Computed values

crystal	case	theory	remark	result
Co(CO)3(NO) adsorbed on α-cristobalite SiO2(101) with 2.4 OSiMe3 and 2.4 OH per nm²	coverage 0.61 per nm², intact	r2SCAN+rVV10	not checked against measurements; one of several forms of this termination	binding energy to the surface (negative if bound) -0.53 eV
3-hexyne adsorbed on diamond(100)-(2×1), with one H on each dimer atom	coverage 0.99 per nm², intact	RPBE-D3//r2SCAN+rVV10	not checked against measurements	binding energy to the surface (negative if bound) -0.52 eV
Ti(CH3)Cl3 adsorbed on Si/Ti-terminated C54-TiSi2(131) (axes a < b < c)	-	rev-vdW-DF2	this method missed its lab check; some starts fell apart, so it may be short-lived	ΔE_ads (negative for stable adsorption) -3.15 eV; reaction energy to form it from solid titanium and gaseous CH4, HCl and H2 -6.08 eV
ClF3 on a chlorinated rutile TiO2(110) slab with 2.6 terminal and 2.6 bridging Cl per square nanometre	undissociated, 0.87 molecules/nm²	ωB97M-V//r2SCAN+rVV10	not checked against measurements; depends on the slab's thickness; at best metastable, as a reacted form is lower in r2SCAN+rVV10	binding energy to the surface (negative if bound) -0.97 eV
atomic Cl adsorbed on fluorinated α-Al2O3(1-102), with 8.2 terminal F and 8.2 bridging F per nm²	surface coverage 0.82 /nm²	HSE06-D3//r2SCAN+rVV10	not checked against measurements; the surface is metastable, as it has a lower form; a bond of the surface opens	binding energy to the surface (negative if bound) -0.65 eV; E(adsorbate/surface) − E(surface) − ½E(Cl2) 0.66 eV
O-precovered Ru(0001) (3.9 O per nm²) with adsorbed H2O	supercell area of 1.02 nm²	rev-vdW-DF2	this method missed its lab check on clean surfaces	ΔE_ads (negative for stable adsorption) -0.85 eV; weakening of adsorption relative to the clean surface (positive if weaker) -0.24 eV
CO* on m-HfO2(001) fluorinated with 7.6 bridging F per nm²	undissociated, 0.95 molecules/nm²	RPBE-D3//r2SCAN+rVV10	not checked against measurements; one of several forms of this termination; the surface is metastable, as it has a lower form	binding energy to the surface (negative if bound) -0.42 eV
Hf(OEt)4 adsorbed on hydroxylated monoclinic ZrO2(-111), with 4.5 bridging OH per nm²	undissociated, 0.56 molecules/nm²	RPBE-D3//r2SCAN+rVV10	not checked against measurements; counts from the monomer, though the vapour can be largely dimers; a bond of the surface opens	binding energy to the surface (negative if bound) -3.38 eV
MeSO3H adsorbed on bare α-MoO3(010)	undissociated, 0.77 molecules/nm²	r2SCAN+rVV10	not checked against measurements	binding energy to the surface (negative if bound) -0.61 eV
NHNH/Rh(111)	-	RPBE//rev-vdW-DF2	the same calculation in rev-vdW-DF2 missed its lab check	ΔE_ads (negative for stable adsorption) -1.08 eV; E_form using NH3 gas and H2 gas as references 2.17 eV
pyrrole adsorbed on β-Si3N4(0001) with 6.0 NH2 and 6.0 NH per nm²	undissociated, 0.67 molecules/nm²	HSE06-D3//r2SCAN+rVV10	not checked against measurements	binding energy to the surface (negative if bound) -0.58 eV
BF3 on mono-H-terminated Si(100)-(2×1), both dimer atoms carrying one H each	undissociated, 0.85 molecules/nm²	rev-vdW-DF2//r2SCAN+rVV10	not checked against measurements	binding energy to the surface (negative if bound) -0.17 eV
AlH2(N(CH3)2) adsorbate on the Al/Co-terminated (110) surface of CoAl	-	optB88-vdW//rev-vdW-DF2	the same calculation in rev-vdW-DF2 missed its lab check	ΔE_ads (negative for stable adsorption) -3.39 eV; reaction energy to form it from solid aluminum and gaseous CH4, NH3 and H2 -1.24 eV
GaEt3 adsorbed on Si0.5Ge0.5(100)-(2×1), with one H on each dimer atom	undissociated, 0.82 molecules/nm²	rev-vdW-DF2//r2SCAN+rVV10	not checked against measurements; one random arrangement of the alloy	binding energy to the surface (negative if bound) -0.60 eV
Sn(NMe2)4 adsorbed on bare RuAl(110)	coverage 1.00 per nm², intact	rev-vdW-DF2	the same calculation in r2SCAN+rVV10 missed its lab check; partly dissociated, with a bond stretched by over 18%; at best metastable, as a reacted form is lower in r2SCAN+rVV10	binding energy to the surface (negative if bound) -2.98 eV
Ti(OiPr)4 adsorbed on Mo(110), with half a layer of O in threefold hollows (2×1)	undissociated, 0.55 molecules/nm²	r2SCAN+rVV10	not checked against measurements; at best metastable, as a reacted form is lower in r2SCAN+rVV10	binding energy to the surface (negative if bound) -2.62 eV
CH3C(CH3)NCCH on the Co/Si-terminated (100) surface of CoSi	-	rev-vdW-DF2	this method missed its lab check	ΔE_ads (negative for stable adsorption) -2.64 eV; E_f [CH4(g)/NH3(g)/H2(g) reference] 5.27 eV
NH3 adsorbed on the clean Cu(111) surface	undissociated, 1.14 molecules/nm²	RPBE	the same calculation in r2SCAN+rVV10 missed its lab check	binding energy to the surface (negative if bound) -0.28 eV
HCl adsorbed on Mo/Si-terminated tetragonal MoSi2(110)	-	r2SCAN+rVV10//rev-vdW-DF2	the same calculation in rev-vdW-DF2 missed its lab check; some starts fell apart, so it may be short-lived	ΔE_ads (negative for stable adsorption) -0.55 eV
MoO2Cl2 adsorbed on the hydroxylated (0001) surface of wurtzite ZnO with 5.6 bridging OH per nm²	undissociated, 0.92 molecules/nm²	r2SCAN+rVV10	not checked against measurements; partly dissociated, with a bond stretched by over 18%; the slab has an unscreened polarization field; a bond of the surface opens	binding energy to the surface (negative if bound) -3.69 eV
AlEt3 adsorbed on bare Ge(100), with buckled dimers (p(2×2))	undissociated, 0.78 molecules/nm²	HSE06-D3//r2SCAN+rVV10	the same calculation in r2SCAN+rVV10 missed its lab check; counts from the monomer, though the vapour can be largely dimers; at best metastable, as a reacted form is lower in r2SCAN+rVV10	binding energy to the surface (negative if bound) -1.45 eV
acetylacetone (enol) adsorbed on a free monolayer of WSe2	coverage 0.66 per nm², intact	RPBE-D3//r2SCAN+rVV10	not checked against measurements	binding energy to the surface (negative if bound) -0.58 eV
atomic H adsorbed on 4H-SiC(0001), with one OH on each top Si atom	surface coverage 1.02 /nm²	ωB97M-V//r2SCAN+rVV10	not checked against measurements; an idealized termination	binding energy to the surface (negative if bound) 0.03 eV; E(adsorbate/surface) − E(surface) − ½E(H2) 2.38 eV
NbCl5 adsorbed on the clean NiAl(110) surface	undissociated, 1.08 molecules/nm²	rev-vdW-DF2	the same calculation in r2SCAN+rVV10 missed its lab check	binding energy to the surface (negative if bound) -1.99 eV
WF4/W(110)	-	RPBE//rev-vdW-DF2	the same calculation in rev-vdW-DF2 missed its lab check	ΔE_ads (negative for stable adsorption) -3.20 eV; E_form (ref. W(s), HF(g), H2(g)) -2.99 eV
WF6 adsorbed on bare Ta(110)	coverage 0.81 per nm², intact	r2SCAN+rVV10	this method missed its lab check; at best metastable, as a reacted form is lower in r2SCAN+rVV10	binding energy to the surface (negative if bound) -2.15 eV
In(acac)3 adsorbed on bare β-Ga2O3(010)	undissociated, 0.49 molecules/nm²	RPBE-D3//r2SCAN+rVV10	not checked against measurements; partly dissociated, with a bond stretched by over 18%; the surface is metastable, as it has a lower form	binding energy to the surface (negative if bound) -3.84 eV
NH3 adsorbed on bare rutile SnO2(110)	coverage 0.78 per nm², intact	rev-vdW-DF2//r2SCAN+rVV10	depends on the slab's thickness	binding energy to the surface (negative if bound) -1.74 eV
SiPh(OMe)3 adsorbed on amorphous Si2N2O with 1.7 NH2, 3.4 OH and 3.4 NH per nm²	undissociated, 0.85 molecules/nm²	rev-vdW-DF2//r2SCAN+rVV10	not checked against measurements; one small patch, and a learned potential made the glass; the surface is metastable, as it has a lower form	binding energy to the surface (negative if bound) -0.92 eV
SiCl4 on AlN(0001) with 75% of top Al sites capped by NH2 and 25% by NH3	undissociated, 1.00 molecules/nm²	r2SCAN+rVV10	not checked against measurements; the slab has an unscreened polarization field; at best metastable, as a reacted form is lower in r2SCAN+rVV10	binding energy to the surface (negative if bound) -0.40 eV
AlClF2 adsorbed on an aluminum-terminated γ-TiAl(110) slab	-	rev-vdW-DF2	this method missed its lab check	ΔE_ads (negative for stable adsorption) -2.21 eV; reaction energy to form it from solid aluminum and gaseous HCl, HF and H2 -5.70 eV
Mo(C6H6)2 adsorbed on the clean Cu2O(111) surface	undissociated, 0.81 molecules/nm²	ωB97M-V//r2SCAN+rVV10	not checked against measurements; at best metastable, as a reacted form is lower in r2SCAN+rVV10	binding energy to the surface (negative if bound) -1.31 eV